Task: estimate the MEAM (force field) result for a Ni3 Pd1(110) slab (Pmmm, no. 47) (8.3 Å film).
Answer: surface energy 1.50 J/m²

Task: estimate the r2SCAN result for a Cd1 Hf1 O3(001) slab (C2/m, no. 12) (21.2 Å film) (remark: doubtful: it includes the strain energy of another functional's geometry).
Answer: surface energy 1.02 J/m²

Q: What does PBE give for a substitutional C impurity at the N site (site 2 of 3) in Al5 Ga1 N6 (P31m, no. 157) (16.7% C)?
A: The net spin moment of the cell is 1 μB and the largest spin moment on one atom is 0.266 μB.

Q: What does PBE give for an Au1 Ni2(100) slab (C2/m, no. 12) (19.6 Å film)?
A: The work function is 5.11 eV.

Task: estimate the MACE-MPA-0 (machine-learned potential) result for a substitutional Cd impurity at the Ga site in Ga1 N3 Sc1 Y1 (P3m1, no. 156) (1 in 4).
Answer: substitution energy 1.76 eV

Task: estimate the LDA result for the (001) surface of FeB-type TiSi (Pnma) (9.9 Å film) (remark: doubtful: it includes the strain energy of another functional's geometry).
Answer: surface energy 2.93 J/m²

Task: estimate the PET-MAD-S 1.6 (machine-learned potential) result for VWN2 (P-6m2).
Answer: energy of formation -0.85 eV per atom

Task: estimate the PBE result for a neutral In vacancy in InAlSb2 (R3m) (28-atom cell).
Answer: calculated widest gap near the Fermi level 0.355 eV and calculated gap between filled and empty levels 0.000 eV

Q: What does PBEsol give for Au1 Co3 (Pm-3m, no. 221)?
A: The net moment is 1.30 μB per atom.

Task: estimate the WC result for ordered PbSi1.5Ge2.5 (Cm, no. 8).
Answer: density of states within about 0.4 eV of the Fermi level 0.132 states/eV per atom

Task: estimate the LDA result for the (11-20) surface of delafossite PdCoO2 (R-3m) (5.6 Å film).
Answer: mean distance to the nearest neighbour 1.853 Å, distance between the film's outermost nuclei 4.123 Å and shortest distance between two atoms 1.805 Å

Q: What does Vashishta (force field) give for the (0001) surface of quartz (SiO2) (P3221, no. 154) (7.3 Å film)?
A: The surface energy is 0.35 J/m².
Measurements on SiO2 (quartz, P3121) find a mean surface energy of 0.78 J/m² (powder).